Within HSE06 ΔSCF on r2SCAN geometries, an O atom (neighbours Ga at 1.80 Å (which has 4 O), Zn at 1.95 Å (4 O), Ga at 1.95 Å (5 O)) in low-density a-InGaZnO<sub>4</sub> model with ρ = 5.24 g·cm⁻³ (defect-free, quenched sample 2) (remark: not checked against measurements; a learned potential made the glass) is found to have a core-level O 1s binding-energy shift (relative to its element's mean in the defect-free film) of 0.20 eV.